r2SCAN+rVV10 gives hexagonal TaB₂(101̄1) deposited on face-centered cubic Al(100) an ideal work of separation of 2.31 J/m², a shortest distance across the interface of 2.17 angstrom and a ΔΦ (TaB₂ relative to Al) of 0.16 eV.

r2SCAN gives Ni2Si on Si(111), with segregated Ba an interface energy of 0.76 J/m².

HSE06+SOC predicts that In0.1875Al0.25Ga0.5625As0.375P0.625/In0.375Al0.5Ga0.125P0.9375Sb0.0625 on GaAs(110) has a conduction band step from In₀.₁₈₇₅Al₀.₂₅Ga₀.₅₆₂₅As₀.₃₇₅P₀.₆₂₅ to In₀.₃₇₅Al₀.₅Ga₀.₁₂₅P₀.₉₃₇₅Sb₀.₀₆₂₅ of -0.214 eV, a valence band step from In₀.₃₇₅Al₀.₅Ga₀.₁₂₅P₀.₉₃₇₅Sb₀.₀₆₂₅ to In₀.₁₈₇₅Al₀.₂₅Ga₀.₅₆₂₅As₀.₃₇₅P₀.₆₂₅ of 0.108 eV, a calculated band gap E_g of In₀.₁₈₇₅Al₀.₂₅Ga₀.₅₆₂₅As₀.₃₇₅P₀.₆₂₅ of 2.021 eV and a calculated band gap E_g of In₀.₃₇₅Al₀.₅Ga₀.₁₂₅P₀.₉₃₇₅Sb₀.₀₆₂₅ of 1.915 eV.

r2SCAN gives a Mo₂N/Ga₂AsSb(001) Schottky junction an interface energy of 0.69 J/m².

r2SCAN with HSE06 band edges predicts that a PtSi/β-Ga₂O₃(100) Schottky junction (remark: this method failed its lab check) has an n-type Schottky barrier height of 0.53 eV and a p-type Schottky barrier height of 3.65 eV.

r2SCAN with HSE06 band edges predicts that the interface between largely disordered Mo₃La and a-HfSiO₄, with 2 interfacial O atoms per nm² (remark: a learned potential made the glass; doubtful) has a p-type Schottky barrier height of 4.861 eV.

r2SCAN+rVV10 predicts that face-centered cubic Pt(111) deposited on SiO₂(101) (P4₁2₁2) has a shortest distance across the interface of 2.18 angstrom and a dipole potential step across the interface of -2.03 eV.

r2SCAN+rVV10 predicts that tetragonal Sn(101) deposited on InSe(0001) (P6̄m2) has a shortest distance across the interface of 3.37 angstrom and a dipole potential step across the interface of -0.26 eV.

r2SCAN with hybrid band edges gives a-Al₀.₆Mg₀.₄O₀.₉₅N₀.₂₄ on a 4H-SiC substrate (remark: a learned potential made the glass) a hole barrier height of 1.833 eV.

r2SCAN+rVV10 with HSE06 band edges predicts that monolayer WSSe (Se side down) on Au(100) (remark: this method failed a lab check: a barrier's change between two contacts, against spectra) has an n-type Schottky barrier height of 1.14 eV and a p-type Schottky barrier height of 0.79 eV.

r2SCAN with HSE06 band edges gives a Hf₃Ge₂/diamond(110) Schottky junction (remark: this method failed its lab check) an n-type Schottky barrier height of 4.13 eV and a p-type Schottky barrier height of 1.16 eV.

r2SCAN+rVV10 predicts that Fd-3m Ge(100) on Fm-3m NiO(100) has an ideal work of separation of 1.03 J/m², a shortest distance across the interface of 2.36 angstrom and a dipole potential step across the interface of 0.16 eV.

r2SCAN+rVV10 predicts that cubic PbS(110) deposited on orthorhombic LiB₃O₅(100) has an ideal work of separation of 0.50 J/m², a shortest distance across the interface of 2.38 angstrom and a dipole potential step across the interface of 0.60 eV.

a dielectric-dependent hybrid+SOC predicts that PbHf0.5Sn0.5O3/Sr0.5Pb0.5HfO3 on BaTiO3(001) (remark: this method failed a lab check: barrier for electrons) has a conduction band step from PbHf₀.₅Sn₀.₅O₃ to Sr₀.₅Pb₀.₅HfO₃ of 0.771 eV.

HSE06 predicts that Si(111)/PtSi(110) heterointerface with S atoms occupying Si sites (1.3×10¹⁴ per cm²) (remark: another sort of site lies lower; an idealized interface; the same calculation in r2SCAN failed its lab check) has an energy on the substitutional site in the interior of Si relative to the main interface site of 2.22 eV, a solute energy relative to the main interface site (Si site, third atomic layer on the Si side) of 1.97 eV, an energy of the interstitial configuration at the interface, measured from the primary interface site of -0.44 eV, an energy change on moving the impurity from the main interface site to the Si site in the first atomic layer of PtSi of 0.00 eV and an energy for Si-site substitution in the PtSi interior with respect to the main interfacial site of 2.70 eV.

r2SCAN+rVV10 with HSE06 band edges gives the monoclinic LuNbO₄(010)/tetragonal GeO₂(100) heterojunction a valence band step from GeO₂ to LuNbO₄ of 0.86 eV and a conduction band step from GeO₂ to LuNbO₄ of 2.31 eV.

r2SCAN+rVV10 predicts that Tl(0001) in contact with Hf-terminated HfB₂(0001) has an ideal work of separation of 2.26 J/m², a work of adhesion W_ad (at most 2γ_metal) of 0.94 J/m², a wetting angle of 0 ° and a metal–substrate distance of 2.57 angstrom.

r2SCAN with hybrid band edges predicts that a-Zr₀.₉Si₀.₁O₁.₂₂N₀.₅₂ on a 4H-SiC substrate (remark: a learned potential made the glass; this method failed a lab check: barrier for electrons) has an electron barrier height of -0.19 eV.

r2SCAN+rVV10 with HSE06 band edges predicts that the rhombohedral KErS₂(101̄4)/apatite Ca₅P₃O₁₂F(101̄1) heterojunction (remark: 4f levels left out) has a valence band step from Ca₅P₃O₁₂F to KErS₂ of 2.94 eV and a conduction band step from Ca₅P₃O₁₂F to KErS₂ of -1.41 eV.

r2SCAN+rVV10 gives orthorhombic Cu₃Sn(100) deposited on apatite Ca₅P₃O₁₂F(101̄1) (remark: this method failed a lab check: work of separation) an ideal work of separation of 0.54 J/m².

r2SCAN+rVV10 predicts that C2/m Sr2Ru3O10(100) on Pnma ZrPtGe(001) has an ideal work of separation of 3.18 J/m², a shortest distance across the interface of 1.98 angstrom and a ΔΦ (Sr₂Ru₃O₁₀ relative to ZrPtGe) of 0.17 eV.

r2SCAN predicts that BiTl on amorphous HfO2 (remark: a learned potential made the glass) has a Φ_m,vac (separated metal slab) of 3.572 eV and an ideal work of separation with unrelaxed surfaces of 0.319 J/m².

r2SCAN with HSE06 band edges predicts that an ErAs/Ge(100) Schottky junction (remark: this method failed its lab check; 4f levels left out) has an n-type Schottky barrier height of -0.06 eV and a p-type Schottky barrier height of 0.71 eV.

HSE06 gives Ge(111)/NiGe(101) heterointerface with C atoms occupying Ge sites (1.79×10¹⁴ per cm²) (remark: another sort of site lies lower; a coarse k-mesh; a lone dopant may differ; an idealized interface; the same calculation in r2SCAN failed its lab check) a Schottky barrier height change for electrons relative to the clean interface of 0.13 eV.

r2SCAN gives an AuGa₂/AlSb(001) Schottky junction an interface energy of 0.45 J/m².

r2SCAN+rVV10 predicts that hexagonal Zr(101̄0) deposited on hexagonal GaN(101̄0) has a shortest distance across the interface of 2.03 angstrom and a dipole potential step across the interface of -0.71 eV.

r2SCAN+rVV10 predicts that orthorhombic Y₃Ge₄(001) deposited on orthorhombic InPO₄(011) (remark: this method failed a lab check: work of separation) has an ideal work of separation of 1.75 J/m².

r2SCAN predicts that largely disordered Be3W on amorphous Al2O3 with 2 O/nm² between them (remark: a learned potential made the glass; this method failed its lab check) has a gate electrode EWF of 4.053 eV.

r2SCAN+rVV10 predicts that Sb(0001) in contact with GaN(101̄0) has a metal–substrate distance of 2.54 angstrom.

r2SCAN predicts that a Rh₂Si/AlGaAs₂(001) Schottky junction has an interface energy of 1.01 J/m².

r2SCAN with HSE06 band edges gives a V₂H/β-Ga₂O₃(100) Schottky junction (remark: this method failed its lab check) an n-type Schottky barrier height of 0.83 eV and a p-type Schottky barrier height of 3.35 eV.

r2SCAN+rVV10 with HSE06 band edges gives the L12 TmIn₃(110)/bixbyite Gd₂O₃(110) interface (remark: this method failed a lab check: a barrier's change between two metals on one substrate; 4f levels left out) an n-type Schottky barrier height of 0.92 eV and a p-type Schottky barrier height of 4.47 eV.